First-principles data

Task: estimate the DFT-r2SCAN result for Os dissolved in gold (space group Fm-3m, no. 225) (remark: this method missed its lab check on differences between solutes; this route is in doubt).
Answer: equilibrium activation enthalpy of vacancy-assisted diffusion, with its most stable site as the zero of energy 1.74 eV

Q: What does DFT-r2SCAN give for Fe dissolved in aluminum (space group Fm-3m, no. 225) (remark: this method missed its lab check on differences between solutes)?
A: The equilibrium activation enthalpy of vacancy-assisted diffusion, with its most stable site as the zero of energy is 2.06 eV.

Q: What does optB86b-vdW on r2SCAN geometries give for Pd dissolved in osmium (space group P63/mmc, no. 194) (remark: the same calculation in r2SCAN missed its lab check on differences between solutes)?
A: The equilibrium activation enthalpy of vacancy-assisted diffusion, with its most stable site as the zero of energy is 6.01 eV.

Task: estimate the DFT-r2SCAN result for Sc dissolved in ruthenium (space group P63/mmc, no. 194) (remark: this method missed its lab check on differences between solutes).
Answer: equilibrium activation enthalpy of vacancy-assisted diffusion, with its most stable site as the zero of energy 4.70 eV